compound & symmetry & case & functional & result \\
\hline
monoclinic Na₃CoAsO₇B & No. 11 & - & r2SCAN+U & E_f -1.91 eV atom⁻¹ \\
monoclinic TbSmNBr₃ & No. 12 & - & r2SCAN+rVV10 shifted to the HSE06 gap & refractive index extrapolated to infinite wavelength 2.09; optical dielectric constant 4.36; RI at 589 nm 2.16; long-wavelength refractive-index anisotropy 0.062; 589 nm birefringence 0.073; Abbe no. 21 \\
tetragonal Mn₃V₂Hf & No. 123 & - & r2SCAN & modulus of rigidity 68.1 GPa; elastic modulus (E) 162 GPa; Poisson's ratio (μ) 0.19; theoretical density 8.21 g/cm3; modulus of hydrostatic compression 87.0 GPa; A_U 0.04 \\
monoclinic In₂LiNaI₄ & No. 10 & - & r2SCAN+rVV10 & average Na Bader charge 0.86 e; average Li Bader charge 0.92 e; average In Bader charge 0.63 e; average I Bader charge -0.76 e \\
monoclinic C₂H₇CuNO₆P₂ & No. 14 & - & r2SCAN+rVV10 & energy separation to the next valence band of the same spin 0.00 eV \\
monoclinic C₈H₁₄O₁₀ & No. 14 & - & HSE06 & calculated direct gap E_g^dir 6.71 eV; calculated energy gap including spin-orbit interaction 6.68 eV \\
monoclinic InBeLiBr₄ & No. 11 & - & r2SCAN+rVV10 & calculated bandgap energy 3.66 eV \\
hexagonal Al₃CuIrRhHf₃ & No. 174 & 193Ir Mössbauer spectrum & r2SCAN & isomer shift at Ir nuclei with respect to a metallic Ir absorber 1.63 mm/s \\
C14S4F8 & P21/c & - & r2SCAN+rVV10 shifted to the HSE06 gap & refractive index extrapolated to infinite wavelength 1.91; optical dielectric constant 3.66; RI at 589 nm 1.99; long-wavelength refractive-index anisotropy 0.378; 589 nm birefringence 0.430; Abbe no. 16 \\
orthorhombic CuHo₂KSe₄ & No. 63 & - & r2SCAN+rVV10 & number of electrons in occupied 3p states per K atom 6.0; band center ε_3p − E_VBM of occupied K states -13.73 eV; number of electrons in occupied 5d states per Ho atom 1.9; number of electrons in occupied 3d states per Cu atom 9.7; band center ε_3d − E_VBM of occupied Cu states -1.95 eV; number of electrons in occupied 4p states per Se atom 4.8 \\
monoclinic PaNiCaS₄ & No. 11 & - & r2SCAN & abs(C_Q) for Ni 25.4 MHz; highest-frequency Ni NQR line 13.1 MHz \\
LaCoSb2 & P4/nmm & - & r2SCAN & abs(C_Q) for Co 22.8 MHz; highest-frequency Co NQR line 4.49 MHz \\
V5Mo2Cr & Pbam & - & r2SCAN & avg. Bader vol. (V) 11.7 Å^3; avg. Bader vol. (Mo) 18.6 Å^3; avg. Bader vol. (Cr) 14.1 Å^3 \\
hexagonal WN & No. 187 & - & r2SCAN & tungsten 5d density of states at the Fermi energy per eV per tungsten atom 0.77; nitrogen 2p density of states at the Fermi energy per eV per nitrogen atom 0.16 \\
monoclinic BaKAsS₃ & No. 14 & - & r2SCAN+SOC & spin splitting of the valence band 0.00 meV; valence-band linear Rashba/Dresselhaus spin-splitting coefficient 0.00 eV Å; CB spin splitting 0.00 meV; SOC-induced spin-splitting parameter α (conduction band) 0.00 eV Å \\
tetragonal RuY₂Sr & No. 123 & - & r2SCAN & average Sr Bader charge 0.79 e; average Y Bader charge 0.78 e; average Ru Bader charge -2.34 e \\
monoclinic Zr₄SiTe₅ & No. 12 & - & r2SCAN+rVV10 & L* (CIELAB colour) 70; color coordinate a* 1; b* 9; metric chroma C*_ab 9 \\
rhombohedral RbIF₂ & No. 166 & - & r2SCAN shifted to the HSE06 gap+SOC & refractive index extrapolated to infinite wavelength 1.58; optical dielectric constant 2.49; RI at 589 nm 1.60; long-wavelength refractive-index anisotropy 0.225; 589 nm birefringence 0.242; Abbe no. 36 \\
monoclinic C₅H₄ClIN₄O & No. 14 & - & r2SCAN+rVV10 & abs(C_Q) for I 1896 MHz; highest-frequency I NQR line 566 MHz; principal EFG component V_zz at the Cl site 35.0 ×10²¹ V/m²; asymmetry parameter of the electric field gradient at Cl 0.21; abs(C_Q) for Cl 69.1 MHz; highest-frequency Cl NQR line 34.8 MHz \\
orthorhombic CuNi₃Y₃ & No. 63 & - & r2SCAN & L* (CIELAB colour) 79; color coordinate a* 1; b* -1; metric chroma C*_ab 1 \\
orthorhombic Pt₅Sc₂Si₃ & No. 36 & - & r2SCAN & resistivity–mean free path product along the worst axis 61.7 ×10⁻¹⁶ Ω m² \\
trigonal GdK₃Sb₂O₆ & No. 164 & - & r2SCAN & net magnetic moment μ 0.58 μB/atom \\
MnPt5Sb & P4/mmm & - & r2SCAN & number of electrons in occupied 3d states per Mn atom 5.4; Mn 3d-band center vs. E_F (occupied states) -2.85 eV; number of electrons in occupied 5d states per Pt atom 9.1; Pt 5d-band center vs. E_F (occupied states) -3.29 eV; number of electrons in occupied 5s states per Sb atom 1.6; Sb 5s-band center vs. E_F (occupied states) -10.48 eV \\
La8CoRh5 & I-4 & - & r2SCAN & density of states at the Fermi level 0.73 per eV per atom \\